First-principles data

Within MACE-MPA-0 (machine-learned potential), HfTa<sub>2</sub>Nb<sub>2</sub>N<sub>5</sub> (I4mm, tetragonal) (remark: without LO-TO splitting) is found to have a highest-frequency Γ mode without LO–TO splitting of 576 cm-1.
Within DFT (PBEsol), perovskite KNiF<sub>3</sub> ((001) biaxial strain, ε = +0.8%) (remark: doubtful) is found to have a lowest zone-center optical phonon frequency (negative if imaginary) of 136.7 cm-1.
Within DFT (PBE), SrCaHf2O6 (I-42m) is found to have a ρ<sub>calc</sub> of 7.093 g/cm^3, an average nearest-neighbor distance ⟨d<sub>NN</sub>⟩ of 2.179 Å, a lattice parameter a of 5.722 Å, a c-axis length of 8.303 Å and an avg. NN distance at the Hf site (6 neighbors) of 2.088 Å.
Within SevenNet-l3i5 (machine-learned potential), GaAlN2 (P3m1) is found to have an average volume per atom of 11 Å^3/atom.